- defect chalcopyrite cadmium indium telluride (I-4): r²SCAN optical dielectric constant calculated with r2SCAN 8.45